Simulation summary

| crystal | space group | functional | heat of formation [eV/atom] | experimental value |
|---|---|---|---|---|
| AlInAsSb | P3m1 | DFT (PBEsol) | -0.2 | - |
| rock-salt lanthanum monoselenide | - | DFT (PBE) | -2.0 | formation enthalpy -398.5 kJ/mol (298.15 K, derived from measured atomisation enthalpy, Knudsen effusion mass spectrometry) |
| TiZr2B6 | R-3m | DFT (PBEsol) | -1.1 | - |
| B2NP | P-4m2 | DFT-LDA | -0.5 | - |